DFT results

r2SCAN+rVV10 gives a (001)-oriented Ba2VSe4 surface (P2_1/m) (top layer Ba, then Se) an outer atoms move out from slab middle (Ba) of -0.35 Å.

DFT (r2SCAN) predicts that a (110)-oriented Co2Ni surface (Cmcm) (top layer CoNi, then 2 Co) has a moment within spheres of topmost atoms (Ni) of 0.92 μB and a moment within spheres of topmost atoms (Co) of 2.13 μB.

r2SCAN+rVV10 with HSE06 band edges predicts that interstitial Se in MgCdSe2 (P3m1) (in the growth that favours it most) has a formation energy with Fermi level at valence band top (charge +2) of 0.85 eV, a formation energy with Fermi level at valence band top (charge +1) of 1.11 eV, a formation energy with Fermi level at valence band top (charge 0) of 1.53 eV and a formation energy with Fermi level at valence band top (charge -2) of 5.68 eV.

DFT (r2SCAN) gives Cu and Hf on each other's sites in HfCu2P2 (P-3m1) (charge: 0) an energy to exchange two nearby atoms of 3.02 eV.

DFT (r2SCAN) predicts that a (0001)-oriented Ca2MnPt3 surface (R-3m) (top layer a half-occupied layer of Mn, then Ca) has an outer atoms move out from slab middle (Mn) of -0.15 Å.

DFT (r2SCAN) gives the (201) surface of Dy2O3 (Ia-3) (ending in O over Dy, DyO2, 2 O and O) (remark: 4f levels left out) a filled surface states above valence top of 1.08 eV, an empty surface states below conduction bottom of 0.68 eV and a tensile surface stress averaged over directions of -0.6 N/m.

DFT (r2SCAN) gives a (10-1)-oriented Mg6SeS5 surface (C2/m) (top layer Mg6SeS5, then Mg6SeS5, from the bulk band edges) an electron affinity of 2.2 eV.

RPA+ on r2SCAN's orbitals gives migration of the Al_{Zr}–V_{Zr} pair in monoclinic ZrO2 (charge state -5) (remark: The guest and the vacancy have formal charges of one sign, so they may repel, and be kept together only by the definition; this method missed its lab check) a migration barrier (along [0 0 1]) of 1.86 eV.